hybrid DFT (HSE06) predicts that a Mg–B defect pair (Mg(B)–B(N)) in h-boron nitride (P63/mmc) (at the experimental lattice constants, +2 charge state, spin-1/2, near-Cs symmetry) has a sum of B atomic spin populations of 0.74 electrons, a sum of Mg atomic spin populations of 0.07 electrons and a sum of N atomic spin populations of 0.20 electrons.